First-principles data

| crystal | symmetry | functional | B/G | longitudinal sound velocity v_L [km/s] | transverse wave speed c_T [km/s] | mean sound velocity v_m [km/s] | Debye temperature [K] | minimum lattice contribution to the thermal conductivity [W/(m·K)] |
|---|---|---|---|---|---|---|---|---|
| monoclinic W₂AgO₂F₉ | P2/c, monoclinic | r²SCAN+rVV10 | 1.86 | 2.63 | 1.47 | 1.64 | 207 | 0.56 |